compound & symmetry & case & functional & remark & mean Fermi velocity [10⁵ m/s] & spin polarisation near the Fermi level [%] & largest spin moment on one atom [μB] \\
\hline
cubic CaHoPd2 & Fm-3m, #225 & +3% biaxial strain in (001), no Poisson relaxation & DFT (PBE) & not the ground state & 0.375 & -95.60 & 3.580 \\